crystal, space group, case, functional, remark, A_iso(⁶⁹Ga) [MHz], axial hyperfine coupling constant b of ⁶⁹Ga (with A∥ = a + 2b) [MHz]
wurtzite GaN, "P6_3mc, no. 186", "Fe substitutional on Ga, charge -1, spin 2, about Cs symmetry, nucleus: Ga with 4 N at 1.91 to 1.96 Å, 3.17 Å from the atom with the most spin, mean of 2 alike", DD-PBE0 on HSE06 geometries, the isotropic part lacks core polarization, 11.5, 0.69